Calculations on the (0001) surface of Ni2Sn3 (P63/mmc) (12.4 Å film) with PET-OMat-S (machine-learned potential) yield a surface energy of 0.7 J/m2.
Calculations on the (110) surface of HgSb2 (I41/amd) (6.2 Å film) with DFT-LDA (remark: doubtful: it includes the strain energy of another functional's geometry) yield a surface energy of 0.8 J/m2.
With HSE06 hybrid DFT, we obtain for the (010) orthorhombic Y₃Si surface (Pnma, no. 62) (film 4.5 angstroms in thickness) (remark: doubtful: it includes the strain energy of another functional's geometry) a surface energy of 1.2 J/m2.
With DFT (PBEsol), we obtain for the (001) monoclinic RhBi₂ surface (P2₁/c, no. 14) (film 9.3 angstroms in thickness) a surface energy of 0.8 J/m2.
Calculations on the (010) monoclinic PdTeSe surface (P2₁/m, no. 11) (film 9.8 angstroms in thickness) with HSE06 hybrid DFT (remark: doubtful: it includes the strain energy of another functional's geometry) yield a surface energy of 0.6 J/m2.
With MACE-MPA-0 (machine-learned potential), we obtain for the (110) tetragonal RhCo₂Al₃ surface (P4/mmm, no. 123) (film 6.1 angstroms in thickness) a surface energy of 2.0 J/m2.
Calculations on the (010) monoclinic AuCuF₆ surface (P2₁/c, no. 14) (film 13.8 angstroms in thickness) with DFT (PBEsol) yield a surface energy of 0.5 J/m2.
Calculations on the (110) tetragonal In₂GeSTe₂ surface (I4mm, no. 107) (film 5.9 angstroms in thickness) with HSE06 hybrid DFT (remark: doubtful: it includes the strain energy of another functional's geometry) yield a surface energy of 0.1 J/m2.